First-principles data

AlN(101̄0) passivated with one NH₂ group on every outermost Al and one H atom on every outermost N, band of the twist of CH2 bonded to C and N (3 modes per cell) at the reacting site after the step N-H* + Hf(NEtMe)4 → N-Hf(NEtMe)3* + HNEtMe, cell area 0.9 nm² | rev-vdW-DF2 (remark: the product may have lower forms) | harmonic wavenumber (intensity-weighted mean) 1283 cm-1
one I-for-Si substitution 5.1 Å deep in PtSi(011) with Si termination, lattice constants ordered b < a < c | rev-vdW-DF2 (remark: this method missed its lab check on pure metals) | substitution energy (I taken from gaseous HI minus ½ H2, Si returned to solid Si) 3.51 eV
amorphous InGaZnO4 of low density (5.24 g/cm³), O vacancy (charge +1; the missing O was bonded to 1 In and 2 Zn; nearest metals Zn at 1.7 Å, In at 2.2 Å, Zn at 2.3 Å, Zn at 3.7 Å and In at 4.0 Å) | HSE06 on r2SCAN geometries (remark: not checked against measurements; a learned potential made the glass; this form is never the stable one in HSE06) | standard deviation of the whole ESR pattern from In, Ga and H hyperfine splittings 326.6 mT | standard deviation of the whole ESR pattern from In, Ga and H hyperfine splittings (without the nucleus that adds most) 10.2 mT | participation ratio of the spin (as a share of a cell of about 170 atoms) 0.038
amorphous InGaZnO_x (In/Ga/Zn molar ratio 5/1/6), Zn atom (with a share of the trapped electrons; neighbours O at 1.93, 2.03 and 2.08 Å; nearest metal In at 2.59 Å; 4.19 Å from the defect) at interstitial H (charge -1; as a hydroxyl; nearest metals In at 2.6 Å, Zn at 2.6 Å, In at 2.7 Å, Zn at 2.7 Å and In at 2.8 Å) | r2SCAN (remark: not checked against measurements; a learned potential made the glass; the structure isn't a minimum in HSE06; it may ionize in a larger cell; metals trap two of the electrons, and in HSE06 such forms are almost never as stable as charge +1; without the cell's charged background, about 0.2 eV higher per unit of positive charge; with the core hole its sign may differ) | initial-state Zn 1s binding-energy shift (relative to its element's mean in the defect-free film) 0.77 eV | initial-state Zn 1s binding-energy shift (relative to the same atom without the defect) 0.64 eV
sapphire (Al₂O₃), Rhᵢ, overall spin moment 0 μB when the defect charge is -1, 1 μB when it is -2 | HISS (remark: the same atoms are lower as another defect; from an extrapolated curve; such values missed their lab check) | relaxation energy (charge -2, from the geometry of charge -1) 1.77 eV | Huang Rhys factor (charge -2, from the geometry of charge -1) 54
amorphous In-Ga-Zn oxide (In:Ga:Zn = 2:1:2), In atom (bonded to 5 O; 2.62 Å from the defect) at an O vacancy holding two H (charge +2; as one H on metal and a hydroxyl; the missing O was bonded to 1 In, 1 Ga and 2 Zn; nearest metals Zn at 1.8 Å, Zn at 2.0 Å, Ga at 2.2 Å, In at 2.9 Å and Zn at 3.3 Å) | HSE06 on r2SCAN geometries (remark: such values missed their lab check, which had only other elements; a learned potential made the glass; the sign means little, as η is near 1) | quadrupole coupling C_Q of ¹¹⁵In -196 MHz
In₂O₃ in the amorphous state, O atom (bonded to 4 In; 3.37 Å from the defect) at an O vacancy (charge +2; the missing O was bonded to 3 In; nearest metals In at 2.2 Å, In at 2.4 Å, In at 2.6 Å, In at 3.2 Å and In at 3.6 Å) | LAK on r2SCAN geometries (remark: such values missed their lab check; a learned potential made the glass) | quadrupole coupling C_Q of ¹⁷O -1.50 MHz
gaseous Mo(iPr)F5, name: pentafluoro(isopropyl)molybdenum | PBE0-D3(BJ)//ωB97X-D3(BJ) (remark: not checked against measurements; DFT may falsely share the charge between the ion's pieces) | adiabatic ionization energy (the cation is in loosely held pieces) 7.86 eV
clean (010)-oriented NiSi surface (Pnma convention, b shorter than a and c), C atom (bonded to H and 2 C, and to Ni of the surface; one of 2 alike) of intact adsorbed pyridine, adsorbed at a surface density of 0.89 × 10¹⁴ per cm² | RPBE ΔSCF on r2SCAN+rVV10 geometries (remark: not checked against measurements; the thin slab distorts; the surface is metastable, as it has a lower form) | core-level C 1s binding-energy shift (relative to C bonded to H and 2 C in gaseous pyridine, 1.39 and 1.39 Å from its heavy neighbours, after adding the adsorbate-free surface's work function) -1.85 eV
CH₂CHCHCH₂-covered Rh(111), surface cell area 1.01 nm² | rev-vdW-DF2 | work function (4.0 per nm²) 3.94 eV | mean Bader charge per adsorbate (4.0 per nm²) -0.31 e
oxygen vacancy defect in an amorphous Al₂O₃ capacitor with top and bottom Pt(111) electrodes, within the amorphous Al₂O₃ layer, d = 3.2 Å from the electrode's outermost plane, interface 1, 3 Al neighbours, 9.9×10¹³ cm^-2 | LAK (remark: one site in one model; the defect moves or rebonds away from this site; includes a wider rearrangement of the stack; run without spin; not checked against measurements) | formation energy at the electrode's Fermi level (against O2 molecules) 3.16 eV | scavenging energy to move this site's O into the electrode (negative if favourable) (between the electrode's inner atoms) 4.04 eV | energy to move this site's O to the nearer interface (negative if favourable) 2.24 eV
methylated amorphous SiO₂ with 2.8 Si-CH₃/nm² and 1.4 OH/nm² (model of SiOCH), reaction Hacac → acac* + H* (by O-H scission, opening one of the surface's Si-O bonds; Hacac = acetylacetone (enol)), 1.45 nm² supercell | r2SCAN+rVV10 (remark: one patch of a glass that a learned potential made; the slab may have a lower form) | Bader charge of the reacting Si atom at the transition state 3.35 e | Bader charge of the reacting H atom at the transition state 0.68 e